Simulation summary

rhombohedral Cd5Zn3Se6Te2 [R3m, No. 160], Cu dopant on a Zn site (CuZn) (site 1 of 3), substituted fraction x = 1/9 by LDA (remark: doubtful: it includes the strain energy of another functional's geometry) -> substitution energy 1.3 eV
Hf2MoPd [Fm-3m] by GGA-PBEsol (remark: without LO-TO splitting) -> highest zone-center phonon frequency 193 cm⁻¹
trigonal TlMnSbI6 [P312, No. 149] by r²SCAN+rVV10 (remark: doubtful: it includes the strain energy of another functional's geometry) -> formation energy -0.8 eV per atom
rock salt InP by EV93 (remark: doubtful) -> density of states within about 0.4 eV of the Fermi level 0.382 states/eV per atom
SnGe3Se3Te [Cm], (010) surface, 8.1 Å film by HSE -> ionization potential 5.2 eV
Hf2Co3Ge [P63/mmc], (10-10) surface, 12.9 Å film by r²SCAN -> density of states within about 0.2 eV of the Fermi level 0.860 states/eV per atom
hexagonal TaNb3Cr3 [P6mm, No. 183] by HSE -> theoretical band gap 0.0 eV
Sr2PbO4-type Cd2SnO4, Se dopant on a Cd site (SeCd), substituted fraction x = 1/8 by GGA-PBEsol -> substitution energy 3.3 eV